Calculated properties

1. diffusion of the pair of substitutional Zn and a vacancy on Al sites along the coincidence interface of Al3Sc(111) with O-terminated α-quartz SiO2(0001), matched at 3:4 surface cells, rotated by 30°, SiO2 strained by 1.7% and 1.7%: r2SCAN (remark: this method missed its lab check; an idealized interface; a lower structure may exist) segregation energy relative to the same defect in bulk Al₃Sc (negative = favourable) -2.10 eV